Computed values

r2SCAN gives LiMgPt3Zn (P3m1, no. 156) a crystallographic density Dx of 13.47 g/cc, an atomization energy per atom of 4.34 eV per atom and a DOS at the Fermi level of 0.133 per eV per atom.
a learned potential, quasi-harmonic to first order, on a structure that the potential relaxed and DFT didn't gives NdNi4As3 (P4/mmm, no. 123) a MLIP-predicted CLTE at T = 300 K, averaged over the three axes of 14.2 ×10⁻⁶ K⁻¹, a mean αL (ML potential, 300–1000 K) of 14.8 ×10⁻⁶ K⁻¹, a Grüneisen γ (300 K, ML potential) of 2.19, a constant-volume temperature derivative of pressure at 300 K from a machine-learned force field of 5.63 MPa/K, an αa(300 K) from a machine-learned interatomic potential of 16.5 ×10⁻⁶ K⁻¹ and an αb (300 K, MLIP) of 16.5 ×10⁻⁶ K⁻¹.
r2SCAN gives huntite-type HoAl3(BO3)4 (remark: 4f moments left out) a net magnetic moment μ of 0.00 Bohr magnetons per atom.
r2SCAN gives CeZr2N4 (R-3m, no. 166) an average volume per atom of 13.2 Å3/atom.